Computed values

initially bare Al(110), after adsorbing 6.7 N per nm², 0.90 nm² cell / r²SCAN+rVV10 (remark: a rebuilt layer, which a real surface needn't reach; this method missed its lab check on level shifts) / surface work function: 4.47 eV / ΔΦ relative to the unmodified surface: 0.29 eV
Cl at the coincidence interface of Ru(0001) with Al-terminated α-Al2O3(0001), solute coverage 1 atom per 0.76 nm², 3:1 coincidence cell, 30° rotation, Al2O3 strained -1.6% and -1.6% / RPBE (remark: the same calculation in r2SCAN missed its lab check; an idealized interface, with no sites tried inside the Al2O3; the cell's two interfaces act on each other across the thin layer; a lower structure may exist) / Rice-Wang strengthening energy per solute atom (positive = strengthening, negative = embrittling), solute remaining on the Ru surface: -4.35 eV
methylated amorphous SiO2 with 2.8 × 10¹⁴ Si-CH3/cm² and 1.4 × 10¹⁴ OH/cm² (SiOCH model), butanethiol adsorbed, 1.45 nm² of surface per supercell / ωB97M-V//r²SCAN+rVV10 (remark: not checked against measurements; one patch of a glass that a learned potential made; the slab may have a lower form) / adsorption energy for molecular (undissociated) adsorption, negative if favorable: -0.77 eV
Cu (Fm-3m, #225), cleavage fracture on a (111) plane decorated with Ag_Cu substitutional defects, Ag areal density 4.52 nm⁻², i.e. 1 per 4 in-plane primitive cells, uncharged cell, interlayer spacing 2.06 Å at the cut / r2SCAN meta-GGA (remark: not checked against measurements) / relaxed W_sep (total for the two surfaces): 2.73 J/m2
the first transition state in the aqueous cleavage of the Si-F bond of Si(OSiH3)3-F (a cluster model of fluorinated SiO2) by water (helped by F⁻), 3 further explicit waters, etchant at 1 mol/L, associative path; at this point: Si-O forms / B3LYP-D4/C-PCM / distance between the central Si and the leaving F: 1.653 Å / absolute value of the imaginary frequency: 138 1/cm / incipient Si–O bond length: 2.314 Å / angle between the forming bond and the leaving-group bond: 180 degrees
amorphous In2O3, O atom (bonded to 3 In at 2.10 to 2.13 Å), defect-free, quenched sample 2 / r²SCAN with semicore states (remark: such values missed their lab check; a learned potential made the glass) / ¹⁷O C_Q: 5.23 MHz
amorphous Si3N4 surface with 4.3 NH2 nm⁻² and 4.3 NH nm⁻², reaction N-[C2H6ClSi]* + HfCl4 → N-HfCl3* + [C2H6ClSi]Cl at a full inhibitor layer of dichlorodimethylsilane (bound by SiMe2Cl2 + H* → SiC2H6Cl* + HCl; 2.6 per nm²), less one molecule per cell,, 1.16 nm² supercell, gas pressure 10 Pa / transition-state theory on rev-vdW-DF2//r²SCAN+rVV10 (remark: not checked against measurements; an unconfirmed saddle; its edge-sharing tetrahedra may be unusually reactive; one patch of a glass that a learned potential made; the slab has a lower form; with estimated vibrations) / log10 of the rate constant from the adsorbed state in s⁻¹ at 250 °C: -19.4
aq. HO2⁻ oxidation of Si(SiH3)3-SiH3 (Si-Si bond, Si cluster model), 3 additional explicit water molecules, 1 M etchant, stepwise oxidation, alternative to the lowest pathway found / r²SCAN-D4/SMD//B3LYP-D4 (remark: this method missed its lab check; a structure keeps a stray imaginary mode) / free energy of activation ΔG_act (25 °C, max. rise from reactants or any prior minimum): 35.4 kJ mol⁻¹
non-crystalline In–Ga–Zn oxide with [In]:[Ga]:[Zn] = 1:1:2, O atom (neighbours Zn at 1.88 Å (which has 4 O), Zn at 2.02 Å (3 O), Zn at 2.05 Å (4 O), In at 2.24 Å (5 O); 2.55 Å from the defect) at interstitial H (charge 0; as H on metal; nearest metals Zn at 1.6 Å, Zn at 2.1 Å, Zn at 2.8 Å, Zn at 3.2 Å and In at 3.3 Å) / LAK on r²SCAN geometries (remark: a learned potential made the glass; the structure isn't a minimum in HSE06; this form is never the stable one in HSE06) / spin-up minus spin-down s-electron count in the atomic PAW sphere: 0.006 electrons / p contribution to the atom's net spin in its projector augmented-wave (PAW) sphere: 0.131 electrons
bare Ru(0001), inhibitor layer of 1,3-diisopropylimidazol-2-ylidene (bound by IiPr → C9H15N2* + ½ H2), 1.57 nm² cell / rev-vdW-DF2//r²SCAN+rVV10 (remark: r2SCAN+rVV10 missed its lab check on layers' densities and losses) / reaction energy per added molecule from 0 to 0.6 per nm²: -2.40 eV / reaction energy per added molecule from 0.6 to 1.3 per nm²: -2.01 eV / reaction energy per added molecule from 1.3 to 1.9 per nm²: -1.07 eV
otherwise H-terminated Si(001)-(2×1), reaction SiH2Cl2(g) → SiH2Cl* + Cl* (dissociative adsorption; SiH2Cl goes to the Sn atom and Cl to the Si atom) at the two atoms of one dimer (bare Si and bare Sn), slab model with a 2.36 nm² lateral cell / r²SCAN+rVV10 (remark: not checked against measurements) / reactant adsorption energy (negative if bound): -0.43 eV / product energy referenced to the separated reactants: -1.82 eV
initially clean monoclinic ZrO2(-111) with 0.8 O per nm² each replaced by 2 Cl, reaction O(surface) + 2 HCl(g) → 2 Cl(surface) + H2O(g), periodic surface cell, 1.33 nm² in area / HSE06//r²SCAN+rVV10 (remark: not checked against measurements) / coverage-averaged reaction energy, 0 → this coverage: -2.06 eV